Computed values

[OFR2] ordered Ta₀.₅Nb₀.₅Fe₃ in P4/mmm: DOS within ~0.4 eV of EF = 0.972 states/eV per atom, spin polarization P close to the Fermi level = -31.57 %, largest atomic spin magnetic moment = 1.119 Bohr magnetons
[MS0] ZnAs₂ in P4₃2₁2, (001)-oriented surface, slab thickness = 9.7 Å: calculated band gap Eg = 1.37 eV [experimental value: bulk ZnAs2 (P21/c): band gap = 0.92 eV]
[r²SCAN] ScPd in Cmcm: E_f = -0.90 eV atom⁻¹ [experimental value: ScPd (phase not stated): formation enthalpy = -179 kJ/mol (298 K, high temperature calorimetry)]
[rVV10] Hf₂VS₄Se₂ in C2/m: total magnetic moment per atom = 0.12 μ_B/atom
[MS2] ordered MgIn₀.₅Ga₀.₅ in P4/mmm: DOS within ~0.4 eV of EF = 0.367 states/eV per atom
[r²SCAN+D3(BJ)] HfSnS4 in C2/m: lattice parameter a = 12.11 Å, b lattice parameter = 3.637 Å, c-axis lattice parameter = 6.378 Å
[OFR2] WZ GaAs, Cl_{As} defect, 1 out of 24 (remark: doubtful: it includes the strain energy of another functional's geometry): substitution energy = 1.68 eV
[rVV10] NbW₂MoS₈ in P1, Cr_{W} defect (site 1 of 2), 1 out of 6: substitution energy = 0.57 eV
[MACE-MPA-0 (machine-learned potential)] TaRu₂Fe in Fm3̄m, neutral Fe_{Ta} defect, relative to the pure elements, supercell of 32 atoms: E_form = 1.66 eV
[TM] SrZn2P2 in I4/mmm, (101) surface, 11.2 Å film: CBM depth below vacuum = 3.74 eV
[HSE06] NiCuSn₂ in P3̄m1, Pb_{Sn} defect, 1 out of 18: substitution energy = 0.51 eV
[r²SCAN] Sc8CN3S3 in R-3m, neutral N vacancy, 30-atom cell: DOS within ~0.4 eV of EF = 0.387 states/eV per atom